* polar orthorhombic Hf0.5Zr0.5O2 (space group 29) with cation-site Yb at 12.5% and compensating O vacancies on 3.12% of the O sublattice, fully relaxed, one Hf14Zr14Yb4O62 special quasirandom structure (SQS), single-domain, x_1 along the long axis and x_3 along P, with P referenced to fluorite: DFT-r2SCAN (remark: not checked against measurements) elastic constant C44 74 GPa, elastic constant C55 59 GPa, elastic constant C66 98 GPa
* polar orthorhombic HfO2 (space group 29) with cation-site Mg at 3.12% and compensating O vacancies on 1.56% of the O sublattice, (111) layer strained biaxially by +3%, random alloy modelled by a single Hf31MgO63 SQS, no domain walls, long axis as 1 and polarization direction as 3, fluorite taken as the nonpolar reference: DFT (LDA) (remark: not checked against measurements) elastic constant C44 72 GPa, elastic constant C55 49 GPa, elastic constant C66 92 GPa
* polar orthorhombic HfO2 (space group 29) with cation-site Ba at 3.12% and compensating O vacancies on 1.56% of the O sublattice, (001) layer strained biaxially by +2%, random alloy modelled by a single Hf31BaO63 SQS, no domain walls, long axis as 1 and polarization direction as 3, fluorite taken as the nonpolar reference: DFT-PBEsol (remark: not checked against measurements) elastic constant C44 81 GPa, elastic constant C55 63 GPa, elastic constant C66 97 GPa
* ZrO2 (Pca2₁), (111) layer strained biaxially by -3%, no domain walls, long axis as 1 and polarization direction as 3, fluorite taken as the nonpolar reference: DFT-r2SCAN (remark: not checked against measurements) elastic constant C44 90 GPa, elastic constant C55 96 GPa, elastic constant C66 135 GPa